Simulation summary

tetragonal MoWS6 [P4cc] was studied in TPSS (remark: doubtful: it includes the strain energy of another functional's geometry), where its ΔE_mix vs. P4/ncc WS3 and P4/ncc MoS3 equals -0.176 meV/atom.